O vacancy near the interface between amorphous Al2O3 and bixbyite In2O3(001), Al2O3 on top, d_int = 0.1 Å (in a-Al2O3, from interface #1) / TASK (remark: one site in one model; a metastable level in HSE06; includes a wider rearrangement of the stack; the same calculation in HSE06 missed its lab check) / transition level above valence band of bixbyite In2O3 (+1/0): 1.66 eV